crystal  symmetry  method  mean electron mass [electron masses]
Ra$_{2}$MgAs$_{2}$  Ibam  r2SCAN+rVV10  0.41
Na$_{3}$Mn$_{2}$InS$_{6}$  P-1  r2SCAN  2.10
CsRbAgAs  P2$_{1}$/m  r2SCAN+rVV10  0.40
KAg$_{2}$ZrF$_{8}$  P-1  r2SCAN  26.00
TlSc$_{2}$I$_{6}$  C2/m  r2SCAN+rVV10  1.20
Sb2O3  C2/m  r2SCAN+rVV10  0.89
CdFePa$_{2}$O$_{8}$  I-4  r2SCAN  11.00
C$_{13}$H$_{16}$N$_{2}$O$_{3}$  P-1  r2SCAN+rVV10  15.00
Ca2H3I  P-3m1  r2SCAN  0.75
C$_{9}$H$_{6}$N$_{6}$  P-1  r2SCAN+rVV10  4.70
β-Na$_{3}$SbS$_{4}$  -  r2SCAN  1.00
C12H20ClN5  P-1  r2SCAN+rVV10  26.00